{"formula": "bare monoclinic ZrO2(-111)", "case": "Ge atom (in Cl3Ge; bonded to 3 Cl, and to O of the surface) of reacted GeCl4 (split into Cl3Ge (on O and Zr) and Cl (on Zr)), coverage 0.75 per nm²", "xc": "PBEsol ΔSCF on r²SCAN+rVV10 geometries", "remark": "not checked against measurements; a 3p hole stands in for the 3d one; other products may be lower", "Ge 3d5/2 binding energy shift relative to Ge bonded to 4 Cl in gas-phase GeCl4 [eV]": -1.39}
{"formula": "adsorbate-free Cu(111)", "case": "Ge atom (bonded to 2 Cl, and to 3 Cu of the surface) of intact adsorbed GeCl2, 1.14 nm⁻² coverage", "xc": "RPBE ΔSCF on r²SCAN+rVV10 geometries", "remark": "not checked against measurements; a 3p hole stands in for the 3d one; at best metastable, as a reacted form is lower", "EB(Ge 3d5/2) + Φ(adsorbate-free surface) − EB(Ge 3d5/2 of Ge bonded to 2 Cl in gas-phase GeCl2) [eV]": -3.94}